Simulation summary

| Crystal | Symmetry | System | Functional | Remark | Result |
|---|---|---|---|---|---|
| Ge | Fd-3m | ordered alloy with Bi on 1 of 16 Ge sites, neutral Ge15Bi cell of symmetry F-43m, in tension along [111], other stresses relaxed | HSE06 on r2SCAN geometries | the structure may change to another form before the highest stress; on a coarse k-mesh that may miss the band edges | band gap (from the highest filled to the lowest empty level, so zero if the guest adds carriers, at r2SCAN's highest stress) 0.00 eV |
| bilayer of WSiGeN4 (N-Si-N-W-N-Ge-N from the bottom) on WSi2N4 sliding from AbBcBbA BaAcAaB to AbBcBbA CbBaBbC stacking | - | sites lettered from the bottom, anions in capitals, strained to a common lattice | r2SCAN+rVV10 | not checked against measurements | lattice constant 2.919 Å; biaxial strain of the WSi2N4 layer 0.82 %; biaxial strain of the WSiGeN4 (N-Si-N-W-N-Ge-N from the bottom) layer -0.88 %; magnitude of the electrostatic potential step across a lone WSiGeN4 layer on this lattice 0.553 V; change in the electrostatic potential step (vacuum above minus below) 0.5 mV; switchable 2D polarization (half the magnitude of the change in the vertical dipole per area) 0.002 pC/m |